formula & system & method & remark & result \\
\hline
As on Si's site with added H near the interface of HfO2/SiO2 on Si0.75Ge0.25(001) strained to Si & 3.1 Å into the Si0.75Ge0.25 from interface 1, the upper (001) face of Si0.75Ge0.25 against SiO2 & HISS & one site in one model; the passivant doesn't stay bonded at the defect; the same calculation in HSE06 missed its lab check & energy of the +2/0 transition level relative to the valence-band edge of Si0.75Ge0.25 0.06 eV \\
N on Si's site near the interface of pseudomorphic Si0.75Ge0.25 on Si(001) & 3.7 Å into the Si from interface 1, at a site bonded to 4 Si & r2SCAN & one site in one model; the same calculation in HSE06 missed its lab check & energy of the 0/-1 transition level relative to the valence-band edge of Si0.75Ge0.25 0.40 eV \\
a Ge dangling bond (backed by three Si) with N in place of the Ge near the interface of SiO2 on relaxed Si0.75Ge0.25(001) & 0.6 Å into the Si0.75Ge0.25 from interface 2 & r2SCAN & one site in one model; one charge is only metastable; the same calculation in HSE06 missed its lab check & energy of the 0/-1 transition level relative to the valence-band edge of Si0.75Ge0.25 1.21 eV; energy of the 0/-2 transition level relative to the valence-band edge of Si0.75Ge0.25 1.07 eV; energy of the -1/-2 transition level relative to the valence-band edge of Si0.75Ge0.25 0.93 eV \\